{"compound": "Hf2TiGeO8", "space_group": "Pmmm", "system": "neutral Hf vacancy (site 1 of 2), 36-atom cell, from the pure elements", "method": "DFT (PBEsol)", "E_f [eV]": 15.88}